Simulation summary

ωB97M-V//ωB97X-D3(BJ) gives the gas-phase ion-pair formation e⁻ + InMe(nPr) → InMe⁻ + nPr⁺ (rearranged) + e⁻ (remark: not checked against measurements) a thermochemical threshold energy at 0 K of 7.91 eV. DFT (r2SCAN) predicts that Mn at the Cu/TiN coincidence phase boundary with (111) planes facing each other and N-terminated TiN (one solute atom per 0.66 nm², with TiN strained -2.4% and -2.4% to fit a 4:3 surface-cell match at 30° rotation) (remark: not checked against measurements; an idealized interface, with no sites tried inside the TiN) has a free-surface segregation energy from a substitutional site in bulk Cu (negative if bound) (solute on the Cu fracture surface) of -0.13 eV. hybrid DFT (HSE06) gives the (O_P + Va_Ga) complex in zinc-blende gallium monophosphide (lowest formation energy configuration for each q) (remark: not checked against measurements) a change in formation energy at a hydrostatic volume change of -1.5% (charge 0) of -182 meV, a change in formation energy at a hydrostatic volume change of +1.5% (charge 0) of 158 meV, a change in formation energy at -2% biaxial strain in the (001) plane in the most favourable orientation (charge 0) of -343 meV, a change in formation energy at +2% biaxial strain in the (001) plane in the most favourable orientation (charge 0) of 180 meV, a change in formation energy at -1% strain under uniaxial stress along [110] in the most favourable orientation (charge 0) of -130 meV and a change in formation energy at +1% strain under uniaxial stress along [110] in the most favourable orientation (charge 0) of 4 meV. transition-state theory on r2SCAN+rVV10 predicts that the reaction HfCp(OMe)3 → Hf(C5H5)(OMe)2* + OMe* (HfCp(OMe)3 = (cyclopentadienyl)trimethoxohafnium) on pristine Cu(111) (surface cell area 0.88 nm², p = 10 Pa) (remark: this method missed its lab check on sticking probabilities; crowded by its periodic images; the product can fall back, so it assumes a further step that takes 1 s) has a log10 of the net rate per site in s⁻¹, ignoring competing reactions (150 °C) of -4.2, a log10 of the net rate per site in s⁻¹, ignoring competing reactions (250 °C) of -6.5, a log10 of the net rate per site in s⁻¹, ignoring competing reactions (350 °C) of -8.1 and a log10 of the net rate per site in s⁻¹, ignoring competing reactions (450 °C) of -9.2. DFT-PBEsol predicts that Gd-doped polar orthorhombic HfO2 (Pca2₁) with Gd on 6.25% of cation sites and charge-compensating vacancies on 1.56% of O sites (film orientation (111), biaxial strain -1%, alloy model: one Hf30Gd2O63 SQS, domain state: single, tensor axes: 1 = long axis, 3 = P direction from the fluorite reference) (remark: not checked against measurements) has an elastic constant C11 of 389 GPa, an elastic constant C22 of 384 GPa, an elastic constant C33 of 378 GPa, an elastic constant C23 of 132 GPa, an elastic constant C13 of 128 GPa and an elastic constant C12 of 161 GPa. DFT-PBEsol predicts that Zr-doped rutile TiO2 (1 Zr replacing Ti in 8 formula units) (pseudomorphic (101) film on SnO2, P1 symmetry) (remark: not checked against measurements; for one orientation of the dopants) has a lowest zone-center optical phonon (24-atom cell, no LO-TO splitting) of 60 cm-1 and a highest zone-center optical phonon (24-atom cell, no LO-TO splitting) of 767 cm-1. r2SCAN+rVV10 predicts that B4 ZnO with 4.17% S occupancy of the anion site (Zn48O46S2 supercell, zero stress) has a mean Bader charge of Zn of 1.28 e, a mean Bader charge of O of -1.29 e and a mean Bader charge of S of -1.01 e. LAK predicts that W2N (space group I41/amd) (r2SCAN structure) (remark: the lattice has imaginary phonons at 295 K in one or more functionals) has a mean Fermi velocity of 5.63 ×10⁵ m/s. ωB97M-V without VV10//ωB97X-D3(BJ) predicts that gaseous WF5(NHtBu) (name: (tert-butylamido)pentafluorotungsten) has a dipole moment of 5.28 D. PBEsol on HSE06 geometries gives Nb on Si's site in alpha-quartz SiO2 (space group P3221) (charge 0, spin 1/2, about C2 symmetry, nucleus: Si with 4 O at 1.60 to 1.62 Å, 3.22 Å from the atom with the most spin, mean of 2 alike) a net spin on the atom (in its Voronoi cell) of 0.003 electrons. transition-state theory on PBE0-D3(BJ) predicts that the gas-phase reaction Al(OtBu)3 → Al(OH)(OtBu)2 + Me2C=CH2 (remark: not checked against measurements) has a log10 of the high-pressure rate constant in s⁻¹ (200 °C) of -12.9, a log10 of the high-pressure rate constant in s⁻¹ (300 °C) of -8.1 and a log10 of the high-pressure rate constant in s⁻¹ (400 °C) of -4.8. DD-PBE0 gives Cl interstitial defect in amorphous In2O3 (relative to ½Cl2 with E_F at the conduction band minimum, for a site whose q = -1 configuration is chloride, Cl bridging two In atoms at 2.56 and 2.97 Å) (remark: a learned potential made the glass; not checked against measurements; one site in one model) a formation energy (charge -1) of -0.59 eV. PBEsol on r2SCAN geometries gives an additional aluminum atom in the amorphous Ru50Ta50 matrix (relaxation started from the biggest holes in the network, averaged over sites) (remark: not checked against measurements; a learned potential made the glass) a solution energy (against bulk Al) of -0.34 eV and a solution energy at the easiest hop's saddle (against bulk Al) of 0.99 eV. DFT (r2SCAN) gives an O atom (bonded to 3 In and 1 Zn; 2.60 Å from the defect) at interstitial H (charge +1; as a hydroxyl; nearest metals Ga at 2.3 Å, Zn at 2.7 Å, In at 2.7 Å, Ga at 2.9 Å and In at 2.9 Å) in amorphous 1:3:2 indium-gallium-zinc oxide (remark: not checked against measurements; a learned potential made the glass; without the cell's charged background, about 0.2 eV higher per unit of positive charge; with the core hole its sign may differ) an initial-state O 1s binding-energy shift (relative to its element's mean in the defect-free film) of -0.04 eV and an initial-state O 1s binding-energy shift (relative to the same atom without the defect) of 0.07 eV. rev-vdW-DF2 gives the reaction CHNH2* → NH2* + CH* on Al-terminated RuAl(100) a C-N distance in the transition state (breaking bond) of 2.19 Å, a magnitude of the transition state's imaginary frequency (rigid slab) of 296 cm-1, a net Bader charge on the adsorbate in the transition state of -1.76 e and a zero-point correction to the forward barrier of -0.12 eV. DFT-PBEsol gives MoSi2 (moly disilicide) (space group I4/mmm, #139) (C11b crystal, compressed along [001], cell otherwise free to relax) a true compressive stress (at 0.8% compressive strain) of 4.03 GPa, a true compressive stress (at 2% compressive strain) of 10.6 GPa, a true compressive stress (at 4% compressive strain) of 23.1 GPa, a true compressive stress (at 6% compressive strain) of 37.5 GPa, a true compressive stress (at 8% compressive strain) of 54.3 GPa and a true compressive stress (at 10% compressive strain) of 72.1 GPa. r2SCAN+rVV10 gives the reaction [C5H7O2]* + Ru(EtCp)(dmpd) → dmpd* + [C5H7O2]Ru(EtCp)* (Ru(EtCp)(dmpd) = (2,4-dimethylpentadienyl)(ethylcyclopentadienyl)ruthenium) at a full inhibitor layer of acetylacetone (enol) (bound by Hacac → C5H7O2* + ½ H2; 3.4 per nm²), less one molecule per cell, on TiN(100) (clean surface) (surface cell area 1.78 nm²) (remark: not checked against measurements; a structure isn't fully relaxed; from a constrained structure, not a true saddle; its electronic state is in doubt) an activation barrier (from the adsorbed state) of 5.37 eV. r2SCAN+rVV10 predicts that lone calcium atom on a free-standing one-layer 1H-WS2 membrane with one missing S atom in the top face (adatom arriving from the upper side, at its relaxed position, 80-atom periodic layer) has a highest filled level relative to the vacuum (on the atom's side) of -4.55 eV and a lowest empty level relative to the vacuum (on the atom's side) of -3.79 eV. ωB97M-V/SMD//B3LYP-D4 with no outer waters gives [TiCl(H2O)5]3+ + Cl- = [TiCl2(H2O)4]2+ + H2O (aqueous) (remark: this method missed its lab check; the method's mean absolute error on like measurements is 8.1 log units) a log10 of the binding constant at 25 °C of 17.0 and a standard Gibbs energy of reaction at 25 °C of -97.0 kJ/mol. PBE0-D3(BJ)/SMD//B3LYP-D4 predicts that the aqueous cleavage of the Si-O bond of Si(CH2SiH3)(OH)2-OSiH3 (a cluster model of a low-k film or a silane's monolayer) by water (3 further explicit waters, in pure water, associative path) (remark: this method missed its lab check; in ωB97M-V/SMD it lies below a neighboring minimum, so is no barrier from that side) has a Gibbs energy of the first transition state relative to the separated reactants (Si-O forms and 2 H transfers, 25 °C) of 92.1 kJ/mol and a Gibbs energy of the second transition state relative to the separated reactants (Si-O breaks and H transfer, 25 °C) of 93.2 kJ/mol. HSE06 on r2SCAN geometries gives an H atom (of a hydroxyl; nearest O at 0.981 and 1.69 Å; its O has Ga at 2.02 Å (which has 5 O), In at 2.06 Å (5 O)) at interstitial H (charge +1; as a hydroxyl; nearest metals Ga at 2.5 Å, Ga at 2.6 Å, Zn at 2.6 Å, In at 2.7 Å and Ga at 2.9 Å) in amorphous InGaZnO4 of low density (5.24 g/cm³) (remark: such values missed their lab check, which had only other elements; a learned potential made the glass) a quadrupole coupling C_Q of ²H of 0.234 MHz and a field-gradient asymmetry η of 0.09. RPBE on rescaled r2SCAN geometries gives interstitial Cl in NiSi (space group Pnma) (most stable site, Cl takes a site of Si and pushes that atom out, Cl next to 6 Ni and 3 Si, one Si atom moved from its own site to a site of Ni, host Ni displaced off the lattice sites, Cl taken from Cl2 gas) (remark: not checked against measurements; the small cell strains the interstitial, raising its energy) a solution energy (without zero-point energy) of 4.59 eV and a solution energy (with zero-point energy from r2SCAN) of 4.60 eV. ωB97X-D3(BJ) gives the gas-phase reaction H2O + Si(CH3)(OSiH3)3 → CH4 + Si(OH)(OSiH3)3 (second reactant: a molecular model of a methyl; surface modeled: a low-k organosilicate) a H-C distance (new bond in the first product) of 1.10 Å, a H-C Mayer bond order (new bond in the first product) of 1.00, a Si-O distance (new bond in the second product) of 1.63 Å, a Si-O Mayer bond order (new bond in the second product) of 1.34 and a Hirshfeld charge on the Si at the reaction site in the second product of 0.61 e. r2SCAN+rVV10 gives Zr-doped monoclinic HfO2 (P21/c, 75% of cation sites) with the dopants successively filling adjacent cation planes perpendicular to the a axis of the polar phase (Zr24Hf8O64 supercell, zero stress) a mean static permittivity (at fixed strain) of 19.2, a lowest principal static permittivity (at fixed strain) of 15.6, a middle principal static permittivity (at fixed strain) of 20.1 and a highest principal static permittivity (at fixed strain) of 21.8.